First-principles data

| crystal | symmetry | functional | magnetic moment [μB per atom] |
|---|---|---|---|
| NiCuSn2 | P6_3/mmc | DFT (r2SCAN) | 0.00 |
| zirconium disilicide | Fddd | DFT (r2SCAN) | 0.00 |